Simulation summary

bare W(110), reaction [C4H10O3P]H* + HfI4 → [C4H10O3P]HfI3* + HI at a full inhibitor layer of butylphosphonic acid (bound by BuPO3H2 → PC4H10O3* + ½ H2; 5.4 per nm²), 1.48 nm² cell, gas at 10 Pa; transition-state theory on optB88-vdW//r²SCAN+rVV10 (remark: not checked against measurements; from a constrained structure, not a true saddle; the final products' energy is unknown; with estimated vibrations); base-10 logarithm of the per-site net rate in s⁻¹ at 150 °C, assuming no competing reactions: -46.1; base-10 logarithm of the per-site net rate in s⁻¹ at 250 °C, assuming no competing reactions: -37.7; base-10 logarithm of the per-site net rate in s⁻¹ at 350 °C, assuming no competing reactions: -31.9
amorphous InGaZnO4, Ga atom (bonded to 5 O; to 4 O without the defect; 2.59 Å from the defect) at an O vacancy holding one H (charge -1; as H on metal; the missing O was bonded to 1 In, 1 Ga and 1 Zn; nearest metals In at 1.5 Å, Ga at 1.6 Å, Ga at 2.6 Å, Ga at 3.5 Å and Ga at 3.6 Å); DFT (r2SCAN) (remark: such values missed their lab check; a learned potential made the glass; the structure isn't a minimum in HSE06; metals trap two of the electrons, and in HSE06 such forms are almost never as stable as charge +1); ⁷¹Ga C_Q: 30.2 MHz; asymmetry parameter η of the electric field gradient tensor: 0.62